{"formula": "interstitial O at the asymmetric 35.4° grain boundary (1 -4 1)/(-11 -4 5) (Σ27) in bcc Mo", "case": "site ranked 36 of 87 from the most stable by a learned potential, 0.79 solute atoms per nm²", "xc": "r²SCAN", "remark": "not checked against measurements", "energy of segregation from the most favorable bulk Mo site (negative for exothermic segregation) [eV]": -1.49}